Simulation summary

We ran DFT-r2SCAN on MgRbAsBr6 (space group No. 149) and found that its highest zone-centre vibration of the computed cell is 264.4 cm⁻¹.

When wurtzite CdTe (space group No. 186) is calculated with DFT-r2SCAN, the highest zone-centre vibration of the computed cell is 149.9 cm⁻¹.

When AlGa3AsSbP2 (space group No. 25) is calculated with DFT-r2SCAN, the highest zone-centre vibration of the computed cell is 403.4 cm⁻¹ and the energy of mixing from Ga3AlAsSb3 and Ga3AlAsP3 in the Pmm2 structure is 29.98 meV/atom.

When CsRb3Ni2O4 (space group Amm2) is calculated with DFT-PBEsol, the highest zone-centre vibration of the computed cell is 838.8 cm⁻¹, the largest spin moment on one atom is 1.206 μB and the energy of mixing from Cs2NiO2 and Rb2NiO2 in the I4/mmm structure is 6.036 meV/atom.